Simulation summary

Within optB88-vdW//rev-vdW-DF2, RhCl(PF₃)₂ on CO-precovered Rh(111) (7.6 CO/nm²) (surface cell area 1.57 nm²) (remark: the same calculation in rev-vdW-DF2 missed its lab check on clean surfaces; it may split as it lands) is found to have a coverage-induced change in adsorption energy from the clean surface (positive if weaker) of 0.61 eV.